With r²SCAN, we obtain for LaZrAs2 (No. 166) (remark: metallic, and in good metals electrons carry most of the heat) an electronic thermal conductivity by Wiedemann Franz at 300 K of 28 W/(m K), a bulk over shear modulus of 1.69, a longitudinal sound speed of 5.12 km/s, a transverse sound speed of 2.95 km/s, a mean sound speed of 3.27 km/s, a Debye temperature of 336 K and a minimum lattice thermal conductivity of 0.73 W/(m K).
With r²SCAN, we obtain for SrCu2Al (P63/mmc) (remark: metallic, and in good metals electrons carry most of the heat) an electronic thermal conductivity by Wiedemann Franz at 300 K of 70 W/(m K), a bulk over shear modulus of 1.94, a longitudinal sound speed of 4.57 km/s, a transverse sound speed of 2.53 km/s, a mean sound speed of 2.82 km/s, a Debye temperature of 303 K and a minimum lattice thermal conductivity of 0.70 W/(m K).
With r²SCAN, we obtain for Mg2TiRh5B2 (P4/mbm) (remark: metallic, and in good metals electrons carry most of the heat) an electronic thermal conductivity by Wiedemann Franz at 300 K of 50 W/(m K), a bulk over shear modulus of 2.11, a longitudinal sound speed of 6.36 km/s, a transverse sound speed of 3.43 km/s, a mean sound speed of 3.83 km/s, a Debye temperature of 485 K and a minimum lattice thermal conductivity of 1.3 W/(m K).
Calculations on LaMgPd (No. 189) with r²SCAN (remark: metallic, and in good metals electrons carry most of the heat) yield an electronic thermal conductivity by Wiedemann Franz at 300 K of 11 W/(m K), a bulk over shear modulus of 3.01, a longitudinal sound speed of 3.82 km/s, a transverse sound speed of 1.83 km/s, a mean sound speed of 2.06 km/s, a Debye temperature of 213 K and a minimum lattice thermal conductivity of 0.50 W/(m K).